Computed values

WC run on cubic Pb2AlTaO6 (Fm-3m) finished: cell volume per atom = 12 Å3/atom
PBEsol run on cubic NbCoNiAl (F-43m), at 4.5 GPa finished: cell volume per atom = 13 Å3/atom
r²SCAN run on orthorhombic TiTaMo2 (Pmmm) finished: cell volume per atom = 16 Å3/atom
SOGGA11 run on rhombohedral ordered Ge0.5Si0.5C (R3m), -1% uniaxial strain along [0001] finished: cell volume per atom = 11 Å3/atom
PBEsol run on hexagonal BaAgCu (P-6m2) finished: cell volume per atom = 26 Å3/atom
PET-OMAD-S (machine-learned potential) run on monoclinic Zn3PdAg (C2/c), at 5 GPa finished: cell volume per atom = 14 Å3/atom
GFN1-xTB (tight binding) run on orthorhombic V4C3 (Cmmm) finished: cell volume per atom = 10 Å3/atom
LDA run on Cd4SnSe5 (I4/mmm), -1% uniaxial strain along [110] finished: cell volume per atom = 22 Å3/atom
r²SCAN run on cubic CdLaYAl (F-43m) finished: cell volume per atom = 27 Å3/atom
r2SCAN+SOC run on Ca6Mg2CuAg3 (I4mm) finished: cell volume per atom = 27 Å3/atom
HSE06+D3(BJ) run on monoclinic Bi3SbS3Te3 (Pm) finished: cell volume per atom = 28 Å3/atom
vdW-DF3-opt1 run on 1T-HfSe2 (P-3m1), -0.8% uniaxial strain along [1-100] finished: cell volume per atom = 24 Å3/atom